Computed values

Au4Li4Ge in I4/mmm; hybrid DFT (HSE06); average DOS within approximately ±0.2 eV of the Fermi level 0.277 states/eV per atom
Ba3LaZn4 intermetallic in P4/mmm; OFR2; average DOS within approximately ±0.2 eV of the Fermi level 0.840 states/eV per atom
AuAs3O8 in C2/m; DFT (r2SCAN) (remark: doubtful); avg. NN distance at the Au site (2 neighbors) 2.024 Å
Na3Ba3As2Bi in P-62m; DFT (PBEsol) (remark: without LO-TO splitting); top zone-centre optical mode 184 1/cm
SrHfTeO6 in P312; WC; calculated energy band gap 2.8 eV
In3TiCu2O6 in C2/m; MACE-MPA-0 (machine-learned potential); lowest ω_opt(Γ) (< 0 if imaginary) -95.96 1/cm
Cu2CdGeSe2Te2 in Fmm2, -2.4% uniaxial deformation along [100], cell otherwise fixed; DFT (r2SCAN); strain-induced change in total energy 4.760 meV per atom; uniaxial stress (+ tensile, − compressive) -2.406 GPa
MgTaPd6 intermetallic in P4/mmm; HISS; calculated energy band gap 0.0 eV